When a gain peak (mostly the Ge-H stretch of GeH bonded to Ge and two Si) in the infrared difference spectrum (after less before, reacting groups only, field normal to the surface, 20 cm-1 line width) of the step Si2H6(g) → Si2H5* + H* (at two bonded surface atoms (bare Ge and bare Ge)) on Si(110) covered with hydrogen except at the reacting site (1.3 nm² cell) is calculated with r2SCAN+rVV10 (remark: not checked against measurements; the product may have lower forms), the infrared intensity per cell of a single line as high as the gain peak is 9.7 km/mol.